* amorphous Ta2O5 surface with an OH density of 4.7 nm⁻², Mo(CO)6 adsorbed, 10 Pa gas pressure, 1.27 nm² cell: transition-state theory on optB88-vdW//r2SCAN+rVV10 (remark: not checked against measurements; one patch of a glass that a learned potential made; the slab has a lower form) log10 of the equilibrium fractional coverage by the intact molecule, ignoring reactions (250 °C) -5.4